Simulation summary

At the r²SCAN level, Al4Co3 (C2/m) shows a density of states within about 0.2 eV of the Fermi level of 0.842 states/eV per atom.
At the PET-OMat-S (machine-learned potential) level, PdPtS2Te2 (P2/m) shows a shear modulus (Hill average) of 23.24 GPa, a Young's modulus (Hill average) of 59.62 GPa, a Poisson's ratio (Hill average) of 0.283, a longitudinal speed of sound in a polycrystal of 3.196 km/s, a transverse speed of sound in a polycrystal of 1.759 km/s and an elastic Debye temperature of 205.6 K.
At the SevenNet-0 (machine-learned potential) level, Al2AsGaP2 (Cm) shows a shear modulus (Hill average) of 32.72 GPa and a Young's modulus (Hill average) of 85.98 GPa.
Experimentally, unstrained Cl2Sr (Fm-3m) has a refractive index of 1.65 (at 589 nm). Experimentally, unstrained Cl2Sr (fluorite, Fm-3m) has an electronic permittivity of 2.72 (low temperature). According to GGA-PBE, cubic Cl2Sr (-1% biaxial strain in the (001) plane) has a lowest optical phonon at the zone centre (negative if imaginary) of 131.0 cm⁻¹, a mean electronic relative permittivity of 2.899, a long-wavelength refractive index (mean over directions) of 1.703 and a birefringence (extraordinary less ordinary index) of 0.003.
At the GGA-PBE level, Pb6S3SeTe2 (P2/m) (-1.5% biaxial strain in the (001) plane) shows a volume of 29.9 Å³ per atom.
According to HSE, ordered AlSb0.25As0.75 (P-43m) (-1.5% uniaxial strain along [001]) has a computed band gap of 1.34 eV.
At the revPBE level, Ba3Mn2O8 (R-3m) shows a largest spin moment on one atom of 1.582 μB.
Experiment gives ZnO (P63mc) an electron mass of 0.28 m_e (hexagonal (C6v), single crystal). According to LDA, wurtzite ZnO (P63mc) has an electron effective mass of 0.14 electron masses.
According to RPBE, BaCaO6Zr2 (Pm) has an electron effective mass of 0.56 electron masses.
According to GGA-PBE, GeHf3O8 (C2/m) has a density of 8.524 g/cm³, a mean distance to the nearest neighbour of 1.996 Å, a lattice constant a of 9.481 Å, a lattice constant b of 6.326 Å, a lattice constant c of 4.782 Å and a β of the conventional cell of 90.22 °.
According to LDA, Si4TaV (P2) (+3% biaxial strain in the (001) plane) has a volume of 13.8 Å³ per atom.
According to GGA-PBE, CdS3SeZn3 (Amm2) has a formation energy of -0.72 eV per atom.
According to PET-OMat-S (machine-learned potential), As8OsRu3 (C2/m) has a bulk modulus of 156 GPa.
According to r²SCAN, GeO4Zr (I-4m2) (+1.5% biaxial strain in the (110) plane) has a lattice constant a of 3.822 Å, a lattice constant c of 10.36 Å, a density of 5.006 g/cm³, a mean distance to the nearest neighbour of 1.937 Å, a shortest distance from O to its first shell of neighbours of 1.896 Å and a longest distance from O to its first shell of neighbours of 2.433 Å.
According to MACE-MPA-0+D3(BJ) (machine-learned potential), rutile O2Sn (P4_2/mnm) has a lowest optical phonon at the zone centre (negative if imaginary) of 99.12 cm⁻¹.
At the GGA-PBEsol level, CoNO2Sr (P4/mmm) (+1.6% uniaxial strain along [110]) shows a volume of 11.1 Å³ per atom.
At the GGA-PBEsol level, Na4IrO4 (I4/m) (at 15 GPa) shows a change in volume of -15.72 %.
According to PET-OMat-S (machine-learned potential), Fe3Li (Pm-3m) (remark: without LO-TO splitting) has a highest zone-center phonon of 491 cm⁻¹.
At the HSE06@PBE level, GeN4Si2 (P2_1/m) (+1.5% biaxial strain in the (001) plane) shows a computed smallest direct gap of 5.258 eV.
At the MACE-MPA-0 (machine-learned potential) level, wurtzite BeO (+1.6% biaxial strain in the (10-10) plane) shows a lowest optical phonon at the zone centre (negative if imaginary) of 300.9 cm⁻¹.
In the lab, K3Sb (hexagonal, P63/mmc) shows a band gap of 1.1 eV (n-type photocathode). According to mBJ, K3Sb (P63/mmc) (+2% biaxial strain in the (0001) plane) has a computed band gap of 1.62 eV.
At the GGA-PBEsol level, PdAgCu2 (P4/mmm) (remark: doubtful) shows a mean Fermi velocity of 8.254 10⁵ m/s.
At the GGA-PBEsol level, CaFeH6Mg (F-43m) (-0.75% biaxial strain in the (110) plane) shows a density of 2.883 g/cm³, a mean distance to the nearest neighbour of 1.745 Å, a shortest distance from Ca to its first shell of neighbours of 2.335 Å, a longest distance from Ca to its first shell of neighbours of 2.362 Å and a strain normal to the (110) plane of 0.437 %.
According to GGA-PBE, CoNi3Si8 (Pm-3m) (-0.5% biaxial strain in the (001) plane) has a density of 4.850 g/cm³, a mean distance to the nearest neighbour of 2.326 Å, a shortest distance from Si to its first shell of neighbours of 2.320 Å, a longest distance from Si to its first shell of neighbours of 2.344 Å and a strain normal to the (001) plane of 0.550 %.